{"formula": "Hf3Ge2", "sg": "P4/mbm", "case": "Zr substituting for Hf (4-fold site), 16.7% Zr", "xc": "DFT-PBEsol", "density of electronic states g(E) within roughly 0.4 eV on either side of the Fermi level [states/eV per atom]": 0.633}
{"formula": "Pt3SSe5", "sg": "P3m1", "case": "neutral O interstitial, 36-atom cell", "xc": "DFT-r2SCAN", "density of electronic states g(E) within roughly 0.4 eV on either side of the Fermi level [states/eV per atom]": 0.174}
{"formula": "orthorhombic Nb4CN3", "sg": "Cmmm", "xc": "WC", "density of electronic states g(E) within roughly 0.4 eV on either side of the Fermi level [states/eV per atom]": 0.415}
{"formula": "tetragonal tungsten iridium oxide WIrO4", "sg": "I4_1md", "case": "neutral Ir vacancy, 24-atom cell", "xc": "DFT-PBE", "density of electronic states g(E) within roughly 0.4 eV on either side of the Fermi level [states/eV per atom]": 0.265}
{"formula": "HfZr5N6", "sg": "C2/m", "xc": "DFT-r2SCAN", "density of electronic states g(E) within roughly 0.4 eV on either side of the Fermi level [states/eV per atom]": 0.306}
{"formula": "trigonal Ni-In compound Ni2In3", "sg": "P-3m1", "xc": "DFT-r2SCAN", "density of electronic states g(E) within roughly 0.4 eV on either side of the Fermi level [states/eV per atom]": 0.327}
{"formula": "V2CP MAX phase", "sg": "P6_3/mmc", "case": "Cr incorporated on the vanadium sublattice, 25% Cr", "xc": "revTPSS", "density of electronic states g(E) within roughly 0.4 eV on either side of the Fermi level [states/eV per atom]": 0.641}
{"formula": "tetragonal Zr-Co-Au compound Zr4CoAu", "sg": "I422", "xc": "optB88-vdW", "density of electronic states g(E) within roughly 0.4 eV on either side of the Fermi level [states/eV per atom]": 1.300}